First-principles data

Ag2 Ba1 Sn2 [I4/mmm], (100) plane strained biaxially by -1.5% by DFT-HSE06 (remark: without LO-TO splitting) => highest optical phonon frequency at Γ 168 cm-1
Ba1 Mg5 P4 [P3̄m1], uniaxial ε_[11̄00] = +2.25%, ε_⊥ = 0 by DFT-PBEsol (remark: without LO-TO splitting) => highest optical phonon frequency at Γ 339 cm-1
Cu4 In2 Ti1 Zr1 [P4/mmm] by HSEsol (remark: without LO-TO splitting) => highest optical phonon frequency at Γ 245 cm-1
Pt2Mo-type VNi2 [Immm], -1.6% biaxial strain in the (010) plane by DFT-r2SCAN (remark: without LO-TO splitting) => highest optical phonon frequency at Γ 285 cm-1
Al1 Co1 Mn1 Ta1 [F4̄3m] by DFT-r2SCAN (remark: without LO-TO splitting) => highest optical phonon frequency at Γ 343 cm-1
La1 Ni3 Zn2 [Cmmm] by MACE-MPA-0 (machine-learned potential) (remark: without LO-TO splitting) => highest optical phonon frequency at Γ 223 cm-1
Bi1 Sb1 Se1 Te2 [P2/m] by rVV10 (remark: without LO-TO splitting) => highest optical phonon frequency at Γ 157 cm-1
BiMoN3 [Cmcm], -2% biaxial strain in the (001) plane by DFT-r2SCAN (remark: without LO-TO splitting) => highest optical phonon frequency at Γ 894 cm-1
In1 Sb3 Se3 Te3 [Pm] by DFT (LDA) (remark: without LO-TO splitting) => highest optical phonon frequency at Γ 185 cm-1
Mg1 S1 Se4 Zn4 [I4̄m2], uniaxially strained by +2% along [001] by DFT-PBEsol (remark: without LO-TO splitting) => highest optical phonon frequency at Γ 342 cm-1
SrPtGe3 [I4mm], at 5 GPa by DFT-HSE06 (remark: without LO-TO splitting) => highest optical phonon frequency at Γ 246 cm-1
Mg2 Rb2 Sn1 Te4 [C2/m] by DFT-PBEsol (remark: without LO-TO splitting) => highest optical phonon frequency at Γ 288 cm-1
Ca1 Se3 Sn2 [Immm], applied [001]–[010] shear of +0.75% by PET-OMat-S+D3(BJ) (machine-learned potential) (remark: without LO-TO splitting) => highest optical phonon frequency at Γ 192 cm-1
Co1 Ir1 Mg1 Zr1 [F4̄3m], +3% (110) biaxial strain, out-of-plane dimension fixed by DFT-PBEsol (remark: without LO-TO splitting) => highest optical phonon frequency at Γ 298 cm-1
ThCr2Si2-type LaNi₂As₂, +1.5% (001) biaxial strain, out-of-plane dimension fixed by DFT-r2SCAN (remark: without LO-TO splitting) => highest optical phonon frequency at Γ 224 cm-1
Hg5 Mg2 S1 Te6 [R3m] by DFT-PBEsol (remark: without LO-TO splitting) => highest optical phonon frequency at Γ 349 cm-1
Ag1 Cu1 S6 Sc2 Sn2 [Cm], uniaxial ε_[100] = +2%, ε_⊥ = 0 by DFT-PBEsol (remark: without LO-TO splitting) => highest optical phonon frequency at Γ 360 cm-1
CsRbH2S2 [Pm] by DFT-PBEsol (remark: without LO-TO splitting) => highest optical phonon frequency at Γ 2568 cm-1
Mg1 Pb2 S3 [P3̄m1] by DFT-r2SCAN (remark: without LO-TO splitting) => highest optical phonon frequency at Γ 285 cm-1
Ge3 S2 Se1 Te3 [R3], same cell size and shape as Hf₃S₂SeTe₃ by rVV10 (remark: without LO-TO splitting) => highest optical phonon frequency at Γ 244 cm-1
C2 Hf3 N2 V1 [P4mm] by DFT-PBEsol (remark: without LO-TO splitting) => highest optical phonon frequency at Γ 676 cm-1
Al7P2As3Bi2 [R3m] by SevenNet-l3i5 (machine-learned potential) (remark: without LO-TO splitting) => highest optical phonon frequency at Γ 405 cm-1
Lu1 Na1 O2 [P6₃/mmc], P = 6 GPa by DFT-r2SCAN (remark: without LO-TO splitting) => highest optical phonon frequency at Γ 546 cm-1
Mg2OS [Pmmn], at 2 GPa by DFT-PBEsol (remark: without LO-TO splitting) => highest optical phonon frequency at Γ 618 cm-1